Calculated properties

1. zinc-blende gallium monoarsenide (space group F-43m), Ga-on-As antisite next to a Ga-on-As antisite, charge -1, spin 1/2, about C1 symmetry, nucleus: As with 4 Ga at 2.45 to 2.47 Å, 3.99 Å from the atom with the most spin: r²SCAN on HSE06 geometries (remark: sensitive to the k-mesh) quadrupole coupling eQVzz/h of ⁷⁵As -10.5 MHz, net spin on the atom (in its Voronoi cell) 0.040 electrons